crystal; space group; case; theory; result; experiment
WRu3; P6_3/mmc, No. 194; neutral missing tungsten atom; r2SCAN; change in total supercell magnetisation on introducing a vacancy 0.00 μB; -
BaSrTi2O6; I4mm; -; r2SCANh; calculated band gap 3.11 eV; Ba0.5Sr0.5TiO3 (alloy, Pm-3m): optical gap 3.2 eV (film, spin-coated at 8000 rpm on Si(100), annealed 850 C, reflectance Tauc plot)
ZnTeO4; P21/c; -; r2SCAN; "crystallographic density Dx 6.30 g/cm³; decomposition energy (negative if stable) -23 meV/atom; cohesive energy 3.77 eV atom⁻¹"; -
Li3CuFe2O6; C2/m, No. 12; -; r2SCAN; bulk modulus K 131 GPa; -
BaPtSi2; Pmmn, No. 59; bromine interstitial; r2SCAN; "single-atom bromine binding energy in the host -0.90 eV; ΔV on adding one Br atom 34.1 Å³; ΔM_tot of the cell on adding one Br atom 0.00 μB"; -
RbCu2TaTe4; Ama2, No. 40; -; r2SCAN; bulk modulus K 19 GPa; -
germanium(II) oxide; P4/nmm, No. 129; -; r2SCAN+rVV10; calculated minimum direct band gap 2.23 eV; -
Cd3UO6; P2_1/c, No. 14; -; r2SCAN; bulk modulus K 132 GPa; -